Simulation summary

r2SCAN gives tetragonal ZrO₂ in P42/nmc with Si at 3.12% of the cation sites and uncompensated O vacancies at 3.12% of the O sites (unstressed, disorder represented by a single Zr₃₁SiO₆₂ quasirandom cell) (remark: the same calculation in r2SCAN+rVV10 missed its lab check) an average low-frequency dielectric constant at constant strain of 45.2, a minimum principal value of the static relative permittivity tensor at fixed strain of 20.5, an intermediate principal low-frequency dielectric constant at constant strain, ionic plus electronic of 57.0 and a maximum principal value of the clamped static dielectric tensor (constant strain) of 58.1.

LDA gives Ruddlesden-Popper Sr2TiO4 ((001) film at -2% biaxial strain, space group I4/mmm, the ideal Ruddlesden-Popper cell's axes a ≤ b, single domain at 0 K and fixed strain) (remark: the same calculation in r2SCAN+rVV10 missed its lab check) an average static dielectric constant of 35.3, a static k value in the film thickness direction of 21.6, a static dielectric constant ε0 in the a direction of 42.2, an εb(0) of 42.2 and a total (ionic + electronic) dielectric constant in the c direction of 21.6.

r²SCAN+rVV10 predicts that polar Pca2₁ ZrO₂ with anion-site N at 3.12% and charge-compensating O vacancies at 1.56% of the O sites (Zr₃₂O₆₁N₂ supercell, -2% biaxial strain in the (111) film plane) (remark: not checked against measurements) has an average low-frequency dielectric constant at constant strain of 24.5, a static dielectric constant perpendicular to the film plane at constant strain of 25.8, an average ion-clamped dielectric constant ε∞ of 5.14, a κ along the long axis a (static, fixed strain) of 20.7, a κ along b (static, fixed strain) of 24.6 and an εcc(0) at fixed strain, c being the polar axis of 28.3.

LDA predicts that the P21/c monoclinic phase of Hf₀.₅Zr₀.₅O₂ with Sm dopants at 12.5% of cation sites and charge-neutralizing O vacancies at 3.12% of sites (unstressed, disorder represented by a single Hf₁₄Zr₁₄Sm₄O₆₂ quasirandom cell) has an average low-frequency dielectric constant at constant strain of 18.4, a minimum principal value of the static relative permittivity tensor at fixed strain of 15.7, an intermediate principal low-frequency dielectric constant at constant strain, ionic plus electronic of 18.9 and a maximum principal value of the clamped static dielectric tensor (constant strain) of 20.5.

r²SCAN+rVV10 gives monoclinic (P21/c) ZrO2 (clamped to the polar phase's (001) plane at 0% biaxial strain, in its own lowest orientation) (remark: not checked against measurements) an average low-frequency dielectric constant at constant strain of 19.8, a static permittivity normal to the film at fixed strain, with its long axis along the film's normal and its twofold axis in the film's plane of 16.4, an average ion-clamped dielectric constant ε∞ of 4.92, a minimum principal value of the static relative permittivity tensor at fixed strain of 16.1, an intermediate principal low-frequency dielectric constant at constant strain, ionic plus electronic of 21.2 and a maximum principal value of the clamped static dielectric tensor (constant strain) of 22.2.

r2SCAN predicts that t-Hf₀.₅Zr₀.₅O₂ (space group P42/nmc) with 6.25% La on cation sites, 1.56% compensating V_O and 1.56% uncompensated V_O, each per O site (unstressed, disorder represented by a single Hf₁₅Zr₁₅La₂O₆₂ quasirandom cell) (remark: the same calculation in r2SCAN+rVV10 missed its lab check; the tetragonal cell is distorted, and is tetragonal only on average; the cell is held, and may deform if free; linear only in small fields; functionals disagree widely) has an average low-frequency dielectric constant at constant strain of 41.4, a minimum principal value of the static relative permittivity tensor at fixed strain of 22.5, an intermediate principal low-frequency dielectric constant at constant strain, ionic plus electronic of 43.9 and a maximum principal value of the clamped static dielectric tensor (constant strain) of 57.9.

HSE06 predicts that O-deficient orthorhombic Pca2_1 ZrO₂ with uncompensated vacancies on 3.12% of the O sites (Zr₃₂O₆₂ periodic cell, no epitaxial constraint, relaxed lattice) (remark: not checked against measurements) has an average low-frequency dielectric constant at constant strain of 24.7, an average ion-clamped dielectric constant ε∞ of 5.06, a κ along the long axis a (static, fixed strain) of 21.2, a κ along b (static, fixed strain) of 26.4 and an εcc(0) at fixed strain, c being the polar axis of 26.3.

r²SCAN+rVV10 with PBEsol's Born charges and ε∞ predicts that yttrium- and antimony-doped TiO₂ anatase (1 Y and 1 Sb in place of titanium in 8 formula units) (lowest-energy configuration in the search, zero-stress geometry, symmetry P1, a ≤ b along the parent anatase axes, single-domain crystal at constant strain, 0 K) (remark: this method missed its lab check; functionals disagree on whether it's polar; the cell is polar, so this may be a frozen ferroelectric's response) has an average static dielectric constant of 40.2, a static dielectric constant ε0 in the a direction of 36.5, an εb(0) of 63.8 and a total (ionic + electronic) dielectric constant in the c direction of 20.5.

LDA gives m-Hf₀.₅Zr₀.₅O₂ (space group P21/c) with uncompensated oxygen vacancies at 1.56% of oxygen sites (0% biaxial strain relative to the polar phase's (111) plane, lowest-energy orientation for this phase, one Hf₁₆Zr₁₆O₆₃ SQS cell) (remark: not checked against measurements; the monoclinic phase is strongly distorted) an average low-frequency dielectric constant at constant strain of 23.3, a static out-of-plane κ at fixed strain, long axis ≈55° and twofold axis ≈55° from the film normal, normal within its acute angle of 20.8, an average ion-clamped dielectric constant ε∞ of 5.32, a minimum principal value of the static relative permittivity tensor at fixed strain of 16.3, an intermediate principal low-frequency dielectric constant at constant strain, ionic plus electronic of 22.2 and a maximum principal value of the clamped static dielectric tensor (constant strain) of 31.5.

r²SCAN+rVV10 with PBEsol's Born charges and ε∞ gives the 12-formula-unit anatase TiO₂ cell containing 4 Al_Ti and 2 oxygen vacancies (V_O) (single quasirandom P1 supercell at zero stress, a ≤ b along the ideal anatase axes, single-domain state at 0 K with strain held fixed) (remark: this method missed its lab check) an average static dielectric constant of 14.9, a static dielectric constant ε0 in the a direction of 14.8, an εb(0) of 14.8 and a total (ionic + electronic) dielectric constant in the c direction of 15.2.

PBEsol predicts that m-ZrO₂ (space group P21/c) with substitutional Ga at 6.25% and Sc at 6.25% of cation sites plus charge-compensating vacancies at 3.12% of O sites (unstressed, disorder represented by a single Zr₂₈Ga₂Sc₂O₆₂ quasirandom cell) has an average low-frequency dielectric constant at constant strain of 20.5, a minimum principal value of the static relative permittivity tensor at fixed strain of 17.6, an intermediate principal low-frequency dielectric constant at constant strain, ionic plus electronic of 21.3 and a maximum principal value of the clamped static dielectric tensor (constant strain) of 22.6.

r²SCAN+rVV10 with PBEsol's Born charges and ε∞ predicts that SrHfO₃ perovskite containing 1 strontium vacancy and 1 oxygen vacancy per 8 formula units (0 K clamped monodomain response, lowest-energy atomic arrangement found, zero-stress geometry in Pm, axes apc ≤ bpc ≤ cpc) (remark: this method missed its lab check) has an average static dielectric constant of 24.8, a static dielectric constant ε0 in the a direction of 25.6, an εb(0) of 24.5 and a total (ionic + electronic) dielectric constant in the c direction of 24.2.

r2SCAN gives polar orthorhombic (Pca21) HfO2 with La on 6.25% of the cation sites, compensating vacancies on 1.56% of the O sites and uncompensated vacancies on 3.12% of the O sites (stress-free, one quasi-random Hf30La2O61 cell) (remark: not checked against measurements) an average low-frequency dielectric constant at constant strain of 23.2, an average ion-clamped dielectric constant ε∞ of 5.23, a κ along the long axis a (static, fixed strain) of 20.2, a κ along b (static, fixed strain) of 24.7 and an εcc(0) at fixed strain, c being the polar axis of 24.7.

r²SCAN+rVV10 with PBEsol's Born charges and ε∞ predicts that MgO in the B1 (NaCl) phase ((111)-oriented film under -2% biaxial strain, space group R3̄m, pseudocubic axes with a ≤ b ≤ c, single domain, 0 K, constant strain) (remark: not checked against measurements; r2SCAN+rVV10 misses the rise in permittivity seen in real (Be,Mg)O films) has an average static dielectric constant of 8.64, a static k value in the film thickness direction of 8.68, a static dielectric constant ε0 in the a direction of 8.64, an εb(0) of 8.64 and a total (ionic + electronic) dielectric constant in the c direction of 8.64.

r²SCAN+rVV10 gives monoclinic (P21/c) Hf0.5Zr0.5O2 with La on 6.25% of the cation sites and compensating vacancies on 1.56% of the O sites (clamped to the polar phase's (111) plane at 0% biaxial strain, in its own lowest orientation, one quasi-random Hf15Zr15La2O63 cell) (remark: not checked against measurements; the monoclinic phase is strongly distorted) an average low-frequency dielectric constant at constant strain of 20.9, a clamped out-of-plane static dielectric constant, long axis tilted ~55° and 2-fold axis ~55° from the film normal, the normal lying within the obtuse angle of 22.6, an average ion-clamped dielectric constant ε∞ of 4.90, a minimum principal value of the static relative permittivity tensor at fixed strain of 18.7, an intermediate principal low-frequency dielectric constant at constant strain, ionic plus electronic of 20.5 and a maximum principal value of the clamped static dielectric tensor (constant strain) of 23.5.

r²SCAN+rVV10 with PBEsol's Born charges and ε∞ predicts that TiO₂ in the rutile structure with Ti partially replaced by Er and Ta (1 and 1, respectively, in 8 formula units) (single-domain Cm phase, lowest-energy configuration sampled, clamped at its stress-free lattice, 0 K, parent rutile axes ordered a ≤ b) (remark: this method missed its lab check; a very soft mode makes the permittivity uncertain along one axis; the cell is polar, so this may be a frozen ferroelectric's response; undoped rutile TiO2 comes out much too soft) has an average static dielectric constant of 180, a static dielectric constant ε0 in the a direction of 218, an εb(0) of 218 and a total (ionic + electronic) dielectric constant in the c direction of 105.

PBEsol gives the P21/c monoclinic phase of Hf₀.₅Zr₀.₅O₂ with Sc dopants at 12.5% of cation sites and charge-neutralizing O vacancies at 3.12% of sites (+2% biaxial strain relative to the polar phase's (001) plane, lowest-energy orientation for this phase, one Hf₁₄Zr₁₄Sc₄O₆₂ SQS cell) (remark: not checked against measurements) an average low-frequency dielectric constant at constant strain of 18.7, a clamped static ε⊥ with the long axis and the twofold axis in-plane of 20.5, an average ion-clamped dielectric constant ε∞ of 5.01, a minimum principal value of the static relative permittivity tensor at fixed strain of 16.3, an intermediate principal low-frequency dielectric constant at constant strain, ionic plus electronic of 19.3 and a maximum principal value of the clamped static dielectric tensor (constant strain) of 20.6.

r²SCAN+rVV10 gives yttrium and tungsten co-doped tetragonal-phase ZrO₂ (P42/nmc), at 12.5% and 6.25% of cation sites, respectively (unstressed, disorder represented by a single Zr₂₆Y₄W₂O₆₄ quasirandom cell) (remark: this method missed its lab check; the tetragonal cell is distorted, and is tetragonal only on average) an average low-frequency dielectric constant at constant strain of 35.5, a minimum principal value of the static relative permittivity tensor at fixed strain of 23.4, an intermediate principal low-frequency dielectric constant at constant strain, ionic plus electronic of 39.5 and a maximum principal value of the clamped static dielectric tensor (constant strain) of 43.5.

PBEsol predicts that monoclinic (P21/c) HfO2 with La on 6.25% of the cation sites and compensating vacancies on 1.56% of the O sites (clamped to the polar phase's (001) plane at +2% biaxial strain, in its own lowest orientation, one quasi-random Hf30La2O63 cell) (remark: not checked against measurements) has an average low-frequency dielectric constant at constant strain of 19.2, a clamped static ε⊥ with the long axis and the twofold axis in-plane of 22.0, an average ion-clamped dielectric constant ε∞ of 4.92, a minimum principal value of the static relative permittivity tensor at fixed strain of 16.3, an intermediate principal low-frequency dielectric constant at constant strain, ionic plus electronic of 19.3 and a maximum principal value of the clamped static dielectric tensor (constant strain) of 22.0.

r²SCAN+rVV10 predicts that Mg-doped polar orthorhombic Hf₀.₅Zr₀.₅O₂ (Pca2₁) with Mg on 3.12% of cation sites and charge-compensating vacancies on 1.56% of O sites ((111) film, in-plane biaxial strain -2%, a single quasi-random Zr₁₆Hf₁₅MgO₆₃ configuration) (remark: not checked against measurements) has an average low-frequency dielectric constant at constant strain of 22.0, a static dielectric constant perpendicular to the film plane at constant strain of 23.4, an average ion-clamped dielectric constant ε∞ of 4.83, a κ along the long axis a (static, fixed strain) of 18.9, a κ along b (static, fixed strain) of 22.8 and an εcc(0) at fixed strain, c being the polar axis of 24.3.

LDA gives m-Hf₀.₅Zr₀.₅O₂ (space group P21/c) with substitutional La at 6.25% and Ti at 3.12% of cation sites plus charge-compensating vacancies at 1.56% of O sites (unstressed, disorder represented by a single Zr₁₅Hf₁₄La₂TiO₆₃ quasirandom cell) an average low-frequency dielectric constant at constant strain of 19.3, a minimum principal value of the static relative permittivity tensor at fixed strain of 16.4, an intermediate principal low-frequency dielectric constant at constant strain, ionic plus electronic of 19.8 and a maximum principal value of the clamped static dielectric tensor (constant strain) of 21.8.

PBEsol gives perovskite SrTiO3 ((110) film clamped to the lattice of SrNbO3, space group Cc, pseudocubic axes a ≤ b, single domain at 0 K and fixed strain) (remark: the same calculation in r2SCAN+rVV10 missed its lab check; the cell is polar, so this may be a frozen ferroelectric's response; omits the quantum motion that keeps real SrTiO3 non-polar) an average static dielectric constant of 73.6, a static k value in the film thickness direction of 72.7, a static dielectric constant ε0 in the a direction of 80.3, an εb(0) of 80.3 and a total (ionic + electronic) dielectric constant in the c direction of 60.4.

LDA gives tetragonal (P42/nmc) ZrO2 with Ti on 6.25% of the cation sites (clamped to the polar phase's (111) plane at -3% biaxial strain, in its own lowest orientation, one quasi-random Zr30Ti2O64 cell) (remark: the same calculation in r2SCAN+rVV10 missed its lab check) an average low-frequency dielectric constant at constant strain of 32.8, an out-of-plane static permittivity at fixed strain, fourfold axis about 55° from the film normal of 37.4, a minimum principal value of the static relative permittivity tensor at fixed strain of 19.5, an intermediate principal low-frequency dielectric constant at constant strain, ionic plus electronic of 34.6 and a maximum principal value of the clamped static dielectric tensor (constant strain) of 44.3.

PBEsol predicts that the monoclinic P21/c phase of ZrO₂ with 12.5% of its cations replaced by cerium atoms grouped on neighbouring sites (Zr₂₈Ce₄O₆₄ periodic cell, no epitaxial constraint, relaxed lattice) has an average low-frequency dielectric constant at constant strain of 22.4, a minimum principal value of the static relative permittivity tensor at fixed strain of 19.0, an intermediate principal low-frequency dielectric constant at constant strain, ionic plus electronic of 23.0 and a maximum principal value of the clamped static dielectric tensor (constant strain) of 25.3.